Simulation summary

Measurements on Li2O (Fm-3m) find a formation enthalpy of -599.1 kJ/mol, or -2.07 eV/atom (anti-CaF2 type). Calculations on antifluorite lithia with r²SCAN yield a formation enthalpy of -1.98 eV atom⁻¹.

Calculations on GdZnTl in P63/mmc, hexagonal with r²SCAN yield a formation enthalpy of -0.39 eV atom⁻¹.